{"compound": "defect complex of an oxygen vacancy and an added hydrogen atom near the a-HfO2/a-InGaZn4O7 heterointerface", "system": "z = 0.9 Å into amorphous InGaZn4O7, with z = 0 at interface 2", "method": "HISS", "remark": "one site in one model; a nearby site is lower; a lower state of another sort isn't counted; a lower structure may be missing; the passivant doesn't stay bonded at the defect; includes a wider rearrangement of the stack; not checked against measurements", "passivation reaction energy (negative if exothermic) exchanging atoms with H2 molecules (Fermi level at mid-gap of amorphous InGaZn4O7) [eV]": -2.94}
{"compound": "amorphous SiO2 with 4.1 OH per nm²", "system": "surface O atom (bonded to H and Si, and to Hf of the adsorbate; donating an H bond to O; 0.8 Å below the adsorbate-free surface's top heavy atom) beside the adsorbed product of the step O-H* + HfCl4 → O-HfCl3* + HCl, coverage 0.69 per nm²", "method": "r2SCAN ΔSCF on r2SCAN+rVV10 geometries", "remark": "its lab check passed, but had no case like this; one small patch, and a learned potential made the glass; the surface is metastable, as it has a lower form; the product may have lower forms", "core-level O 1s binding energy (from the vacuum level of the adsorbate-free surface, calibrated to one measured line) [eV]": 539.58, "core-level O 1s binding-energy shift (relative to the substrate's own line) [eV]": 1.38, "initial-state part of the O 1s shift (relative to the substrate's own line) [eV]": 1.27, "final-state (screening) part of the O 1s shift (relative to the substrate's own line) [eV]": 0.11}
{"compound": "BF2 + Br⁺ + 2e⁻ channel in the electron ionization of gas-phase BF2Br", "method": "PBE0-D3(BJ)//ωB97X-D3(BJ)", "remark": "not checked against measurements", "thermochemical threshold energy at 0 K [eV]": 16.10}
{"compound": "N on O's site in amorphous InGaZnO4 of low density (5.53 g/cm³)", "system": "at an O site originally bonded to Ga at 1.83 Å, Zn at 1.98 Å, In at 2.16 Å, Zn at 2.49 Å", "method": "HSE06 (relaxed in HSE06)", "remark": "a learned potential made the glass; not checked against measurements, and a related check on crystals missed; one site in one model", "effective correlation energy U [eV]": 0.73}
{"compound": "gaseous AlH(NHMe)", "system": "name: hydrido(methylamido)aluminium", "method": "ωB97M-V without VV10//ωB97X-D3(BJ)", "remark": "not checked against measurements", "mean static electronic polarizability [Å³]": 9.24}
{"compound": "WHF → WF + H (gas phase)", "method": "CCSD(T)//ωB97X-D3(BJ)", "remark": "not checked against measurements", "bond dissociation energy at 0 K [eV]": 3.06}
{"compound": "interstitial F in amorphous In-Ga-Zn oxide (In:Ga:Zn = 4:1:1)", "system": "at a site where it rests at charge -1 as a fluoride ion, with F bonded to In at 2.11 Å, In at 2.15 Å, In at 2.64 Å, Fermi level at the conduction band minimum, against ½F2", "method": "HSE06 hybrid DFT", "remark": "a learned potential made the glass; not checked against measurements; one site in one model", "formation energy (charge -1) [eV]": -3.01}
{"compound": "gaseous Fe(CO)2(NO)2", "system": "name: dicarbonyldinitrosyliron", "method": "ωB97X-D3(BJ)", "Fe-C distance (center to ligand) [Å]": 1.934, "Fe-N distance (center to ligand) [Å]": 1.720, "C-Fe-C angle [degrees]": 101, "C-Fe-N angle [degrees]": 107, "N-Fe-N angle [degrees]": 126}
{"compound": "gas-phase reaction MoCl5 + SiH(NH2)3 → MoHCl4 + SiCl(NH2)3", "system": "second reactant: a molecular model of a hydride on nitride; surface modeled: silicon nitride", "method": "transition-state theory with Eckart tunneling on PBE0-D3(BJ)//ωB97X-D3(BJ)", "remark": "not checked against measurements; overstated, as the saddle lies below the reactants", "log10 of the rate constant in cm³ molecule⁻¹ s⁻¹ (100 °C, high-pressure limit)": -14.4, "log10 of the rate constant in cm³ molecule⁻¹ s⁻¹ (200 °C, high-pressure limit)": -14.8, "log10 of the rate constant in cm³ molecule⁻¹ s⁻¹ (300 °C, high-pressure limit)": -15.0, "log10 of the rate constant in cm³ molecule⁻¹ s⁻¹ (400 °C, high-pressure limit)": -15.1}
{"compound": "Si-Si bond cleavage in SiH2(SiH3)-SiH3 (a cluster model of silicon) by HF in aqueous solution", "system": "3 additional explicit water molecules, 1 M etchant, direct pathway without adduct formation", "method": "ωB97M-V/SMD//B3LYP-D4", "remark": "this method missed its lab check", "electronic energy of the reactant complex relative to the separated reactants [kJ/mol]": -17.4, "electronic energy of the transition state relative to the separated reactants (Si-F forms, Si-Si breaks and 3 H transfers) [kJ/mol]": 68.3, "electronic energy of the product complex relative to the separated reactants [kJ/mol]": -95.0}
{"compound": "NH2 adsorbed on bare CoSi2(111), ending in a Si-Co-Si trilayer", "system": "coverage 0.91 per nm², intact", "method": "r2SCAN+rVV10", "shortest bond from adsorbate N to surface Co [Å]": 2.06, "shortest bond from adsorbate N to surface Si [Å]": 1.77, "largest change in N-H bond length on adsorption [Å]": -0.012}
{"compound": "B-doped wurtzite Al0.67Sc0.33N with B on 8.33% of cation sites", "system": "(0001) film, -2% biaxial strain, one Al28Sc16B4N48 SQS", "method": "r2SCAN meta-GGA", "remark": "not checked against measurements", "lattice constant a [Å]": 3.182, "lattice constant c [Å]": 5.057}
{"compound": "amorphous Si3N4 with 4.3 NH2 and 4.3 NH per 100 Å² of surface", "system": "reaction N-H* + Ru(EtCp)2 → N-Ru(EtCp)* + EtCpH (Ru(EtCp)2 = bis(ethylcyclopentadienyl)ruthenium) at a full inhibitor layer of acetic acid (bound by AcOH + NH2* → C2H3O2* + NH3; 4.3 per nm²), 1.16 nm² supercell, gas pressure 10 Pa", "method": "transition-state theory on ωB97M-V//r2SCAN+rVV10", "remark": "not checked against measurements; its edge-sharing tetrahedra may be unusually reactive; one patch of a glass that a learned potential made; the slab has a lower form; with estimated vibrations", "Arrhenius activation energy of desorption of the gaseous product (250 °C) [eV]": 0.67, "log10 of the rate constant of desorption of the gaseous product in s⁻¹ (250 °C)": 12.0}
{"compound": "SiH2Cl2 on Si-terminated NbSi2(10-12) with 5.2 I atoms per nm² preadsorbed", "system": "lateral cell area: 1.53 nm²", "method": "rev-vdW-DF2", "remark": "this method missed its lab check on clean surfaces; the surface itself rearranges", "adsorption energy (negative if bound) [eV]": -0.51}
{"compound": "Li", "space_group": "Fm-3m", "method": "DFT (PBEsol)", "lattice constant a [Å]": 4.3227, "measured": "a = 4.404 Å (fcc, 78 K, induced by deformation)"}
{"compound": "cleavage of the Si–O bond in Si(CH3)(OH)2-OSiH3, a molecular model of low-k organosilicate glass, by aqueous HF + H3O⁺", "system": "3 more waters included explicitly, 1 mol dm⁻³ etchant with its components already associated, proceeds associatively, not by the lowest path found", "method": "ωB97M-V/SMD//B3LYP-D4", "remark": "this method missed its lab check", "Gibbs energy barrier at 25 °C (largest rise from the reactants or any minimum reached first) [kJ/mol]": 64.4}
{"compound": "pseudomorphic Co film on Ag(110)", "system": "overlayer coverage Θ = 1 monolayer", "method": "r2SCAN+rVV10", "work function [eV]": 4.21, "shortest distance from the first layer to substrate Ag [Å]": 2.59, "Bader charge per atom of the first layer [e]": 0.21, "magnitude of the top layer's Hirshfeld spin moment per atom [μB]": 2.08, "top layer's d-band centre relative to the Fermi level [eV]": -1.23}
{"compound": "amorphous gallium zinc oxide with an atomic Ga:Zn ratio of 5:1", "system": "Ga atom (bonded to 5 O at 1.84 to 2.30 Å), sample 2, generated by quenching, no defect introduced", "method": "r2SCAN meta-GGA", "remark": "such values missed their lab check; a learned potential made the glass; the sign means little, as η is near 1", "quadrupole coupling C_Q of ⁷¹Ga [MHz]": -19.3, "field-gradient asymmetry η": 0.92}
{"compound": "gas-phase dissociative electron attachment e⁻ + Nb(vinyl)F4 → NbF4 + C2H3⁻", "method": "B2GP-PLYP-D3(BJ)//ωB97X-D3(BJ)", "remark": "not checked against measurements", "thermochemical threshold energy at 0 K [eV]": 2.20}
{"compound": "the gas-phase dissociation AgCl(CNMe) → AgCl + CNMe", "system": "CNMe: methyl isocyanide", "method": "B2GP-PLYP-D3(BJ)//ωB97X-D3(BJ)", "remark": "not checked against measurements", "bond dissociation energy at 0 K [eV]": 1.75}
{"compound": "amorphous HfO2 on amorphous Al2O3", "system": "Hf atom (bonded to 7 O at 2.03 to 2.40 Å; 0.6 Å into the amorphous HfO2 from the interface) in a stack", "method": "PBEsol ΔSCF on HSE06 geometries", "remark": "atoms' shifts narrowly missed their lab check; one small model of the interface; the frozen core made Hf's shifts 21% too large in test molecules", "core-level Hf 4f binding-energy shift (relative to the mean line inside the amorphous HfO2) [eV]": 0.14, "initial-state part of the Hf 4f shift (relative to the mean line inside the amorphous HfO2) [eV]": 0.06, "final-state (screening) part of the Hf 4f shift (relative to the mean line inside the amorphous HfO2) [eV]": 0.08}
{"compound": "Ti substituting for Si at the asymmetric 82° grain boundary (-1 3 -2)/(-1 0 1) in C54 TiSi2", "system": "lowest arrangement found, 2.48 antisite atoms per nm², with a the shortest axis and c the longest", "method": "r2SCAN + Landauer transport", "remark": "this method missed its lab check on pure metals' clean boundaries; includes any change in the boundary's own structure", "specific resistance added to the clean boundary's [fΩ m²]": -0.080}
{"compound": "AlN", "space_group": "F-43m", "system": "glide on (111) with slip vector 1/2[1-10], shuffle set", "method": "LDA on r2SCAN geometries", "remark": "not checked against measurements", "unstable stacking fault energy (relaxed only along the normal) [mJ/m²]": 2502}
{"compound": "the gas-phase dissociative electron attachment e⁻ + MoO2Cl2(SMe2) → MoO2Cl(SMe2)⁻ + Cl", "method": "B2GP-PLYP-D3(BJ)//ωB97X-D3(BJ)", "remark": "not checked against measurements", "thermochemical threshold energy at 0 K [eV]": 2.08}
{"compound": "wurtzite ZnO with Be on 8.33% of the cation sites", "system": "(0001) film at -2% biaxial strain, one quasi-random Zn44Be4O48 cell", "method": "r2SCAN meta-GGA", "remark": "not checked against measurements", "electromechanical coupling kt² [%]": 4.2}
{"compound": "reaction Mo(N(CH3)2)3* → Mo(N(CH3)2)2* + N(CH3)2* on Mo(110)", "method": "rev-vdW-DF2", "remark": "this method puts whole depositions too far uphill", "reaction energy (each species adsorbed separately) [eV]": -0.82}
{"compound": "HF on F-precovered Rh(111) (13.9 F/nm²)", "system": "lateral cell area: 1.01 nm²", "method": "rev-vdW-DF2", "remark": "this method missed its lab check on clean surfaces; an adsorbed state may be short-lived", "adsorption energy (negative if bound) [eV]": 0.15, "change in adsorption energy from the clean surface (positive if weaker) [eV]": 0.33}
{"compound": "amorphous TiO2 surface bearing 4.1 OH groups per nm²", "system": "reaction [C5H6N]* + Ru(tmm)(CO)3 → [C5H6N]Ru(tmm)(CO)2* + CO (Ru(tmm)(CO)3 = tricarbonyl(trimethylenemethane)ruthenium) at a full inhibitor layer of pyridine (bound by pyridine + H* → C5H6N*; 1.4 per nm²), less one molecule per cell,, 1.46 nm² supercell, gas pressure 10 Pa", "method": "transition-state theory on r2SCAN+rVV10", "remark": "not checked against measurements; a product has no bond to the surface, and might desorb; an unconfirmed saddle; one patch of a glass that a learned potential made; with estimated vibrations", "log10 of the net rate per site in s⁻¹, ignoring competing reactions (150 °C)": -18.5, "log10 of the net rate per site in s⁻¹, ignoring competing reactions (250 °C)": -15.2, "log10 of the net rate per site in s⁻¹, ignoring competing reactions (350 °C)": -12.9}
{"compound": "free-standing pristine graphene, at 6% biaxial tension", "method": "r2SCAN+rVV10", "work function [eV]": 4.75}
{"compound": "W2N", "space_group": "I41/amd", "system": "randomly placed Si atoms on W sites, 12.0 per 100 lattice sites, or 18% of the W sites", "method": "DFT (PBEsol)", "remark": "many defects may have changed form on relaxing; not fully relaxed", "shortest distance from Si to the nearest Si [Å]": 2.26, "shortest distance from Si to the nearest N [Å]": 1.74, "shortest distance from Si to the nearest W [Å]": 2.37, "shortest distance from N to the nearest N [Å]": 2.46, "shortest distance from N to the nearest W [Å]": 1.95, "shortest distance from W to the nearest W [Å]": 2.53}
{"compound": "ScNiSn", "space_group": "P-62m", "system": "r²SCAN geometry", "method": "DFT (PBEsol)", "mean Fermi velocity [×10⁵ m/s]": 4.54}
{"compound": "NiSi", "space_group": "Pnma", "system": "Al_i center", "method": "r2SCAN meta-GGA", "remark": "not checked against measurements; it pushes an atom of Ni off its site", "solution energy (against bulk Al) [eV]": 2.21}